Computed values

1. SnGe2 (Imma), (001) surface, 9.0 Å film, hydrogen-capped: HSE06 VBM depth below vacuum 4.6 eV
2. TbScGe, (001) thin film, ca. 8 Å thick: PBEsol WF 2.4 eV
3. TaRu3B (Pm-3m, cubic), point defect Ta_{Ru} (q = 0), relative to the pure elements, supercell of 35 atoms: PET-OMAD-S (machine-learned potential) formation energy E_f 1.3 eV
4. YSc2Al6 (P6/mmm): PET-OMat-S (machine-learned potential) ΔHf -0.5 eV atom⁻¹
5. InGa2AsSb2 (P3m1, trigonal), point defect Ge_{Ga} (site 2 of 4), 1/12 substitution: HSE06 calculated E_LUMO − E_HOMO 0.000 eV
6. Y3BiTe2 (C2/m, monoclinic), point defect La_{Y} (site 2 of 2), 1/15 substitution: r2SCAN DOS within ~0.4 eV of EF 0.460 states/eV per atom
7. La2Pt2SbP (P3m1, trigonal), point defect Sb_{P} (q = 0), relative to the pure elements, supercell of 24 atoms: PBEsol formation energy E_f 0.3 eV
8. TiRh3Au5 (Imm2, orthorhombic): r2SCAN mass per unit volume 15.49 g cm⁻³, ⟨dNN⟩ 2.711 Å, unit-cell edge length a 3.791 Å, lattice parameter b 8.769 Å, length of lattice vector c 8.651 Å, average distance d_avg from Rh to the 12 nearest atoms 2.828 Å